Calculated properties

## NaAgF2 [C2/m]
DFT-LDA results
remark: doubtful: it includes the strain energy of another functional's geometry
E$_{f}$: -1.89 eV per atom

## PtCu3Zn [C2/m], (100) surface, 8.2 Å film
PET-MAD-S 1.6 (machine-learned potential) results
E$_{surf}$: 1.63 J m-2

## tetragonal Zr$_{3}$GeO$_{8}$ [I$\bar{4}$2m, #121], silver incorporated on the zirconium sublattice (8-fold site), 1 in 6
optB88-vdW results
M$_{tot}$ per cell: 1 Bohr magnetons
maximum atom-resolved spin moment: 0.225 Bohr magnetons

## Pd3Te4 [C2/m]
HISS results
density of electronic states g(E) within roughly 0.4 eV on either side of the Fermi level: 0.376 states/eV per atom

## sodium strontium rhodium fluoride (NaSrRhF6) [P312], neutral interstitial copper, 27-atom cell
DFT (PBEsol) results
M$_{tot}$ per cell: 1 Bohr magnetons
maximum atom-resolved spin moment: 0.421 Bohr magnetons

## monoclinic Zr$_{4}$Zn$_{2}$S [C2/m, #12], (0 1 0) slab, 9.4 Å film
HSEsol results
remark: doubtful: it includes the strain energy of another functional's geometry
E$_{surf}$: 1.90 J m-2

## monoclinic RbHS [P2$_{1}$/m, #11], (0 1 0) slab, 5.0 Å film
r2SCAN meta-GGA results
ionisation energy: 4.93 eV

## tetragonal AgCu$_{2}$ [I4/mmm, #139]
r2SCAN+D4 results
density of electronic states g(E) within roughly 0.4 eV on either side of the Fermi level: 0.273 states/eV per atom

## orthorhombic Ba$_{4}$Cu$_{4}$Co$_{2}$O$_{4}$Se$_{3}$S [Amm2, #38]
HSE06 hybrid DFT results
net magnetization: 0.33 μB/atom

## Mo2W2Pd7Pt [Pmm2]
DFT (PBEsol) results
density of electronic states g(E) within roughly 0.4 eV on either side of the Fermi level: 0.595 states/eV per atom
mixing energy relative to MoWPt$_{4}$ and MoWPd$_{4}$ in the Pmmn structure: -5.856 meV atom⁻¹

## Ca2CoNiN2 [Pmmm]
r2SCAN meta-GGA results
a-axis lattice constant: 3.487 angstrom
b-axis length: 3.524 angstrom
unit-cell parameter c: 7.084 angstrom

## orthorhombic NiPdAuZn [Pmmm, #47]
SevenNet-l3i5 (machine-learned potential) results
atomic volume: 14.7 Å3/atom

## monoclinic Sr$_{5}$Ca$_{2}$ [C2/m, #12], (1 1 0) slab, 10.6 Å film
HSE06 hybrid DFT results
computed band gap E$_{g}$: 0.00 eV

## Cd5S2Se3 [R3m]
DFT (PBEsol) results
atomic volume: 26.7 Å3/atom

## ZrPtSi [P-62m], (10-10) surface, 9.5 Å film
r2SCAN meta-GGA results
computed band gap E$_{g}$: 0.00 eV

## orthorhombic Sc$_{4}$Ga$_{3}$Ge [Pmm2, #25], neutral vacant scandium site (next to 5 Ga and 2 Ge), 32-atom cell, from the pure elements
r2SCAN+rVV10 results
formation enthalpy: 3.21 eV